Computed values

At the r²SCAN on r²SCAN+rVV10 geometries level, a surface O atom (bonded to H and 2 Al, and to Ga of the adsorbate; donating 2 H bonds to O; level with the adsorbate-free surface's top heavy atom) beside intact adsorbed GaF3 on hydroxylated α-Al2O3(0001), with 15.3 bridging OH per nm² (coverage 0.73 per nm²) shows an O Bader charge (ground state) of -1.45 e and a final-state Bader charge of O, including the core-hole charge of -0.92 e. At the r²SCAN on r²SCAN+rVV10 geometries level, a surface O atom (bonded to 2 H and Hf; donating an H bond to O; 0.4 Å above the adsorbate-free surface's top heavy atom) beside intact adsorbed hexafluoroacetylacetone (enol) on hydroxylated monoclinic HfO2(-111), with 2.3 terminal OH and 2.3 bridging OH per nm² (coverage 0.76 per nm²) (remark: at best metastable, as a reacted form is lower; a bond of the surface opens) shows an O Bader charge (ground state) of -1.33 e and a final-state Bader charge of O, including the core-hole charge of -1.04 e. According to r2SCAN, a Hg dopant on a Si site in low quartz (silica) (charge -2, atom: O with 1 Si at 1.56 Å and 1 Hg at 2.25 Å, 2.2 Å from the defect) has a net Bader charge on O in the ground state of -1.48 e and a defect-induced change in the Bader charge on oxygen of 0.14 e.